Computed values

## SnWO5 in Pmn21, -1% biaxial strain in the (001) plane
GGA-PBE results
calculated VBM–CBM gap: 0.83 eV